{"formula": "Y4Pt4Sn3Ge", "sg": "P-43m, No. 215", "xc": "GGA-PBEsol", "remark": "doubtful: the cell and its end members may not have kept one structure", "ΔH_mix relative to YPtSn (F-43m) and YPtGe (F-43m) [meV/atom]": 8.981}
{"formula": "Y4Pt4SnGe3", "sg": "P-43m, No. 215", "xc": "LDA", "remark": "doubtful: it includes the strain energy of another functional's geometry", "ΔH_mix relative to YPtSn (F-43m) and YPtGe (F-43m) [meV/atom]": 9.954}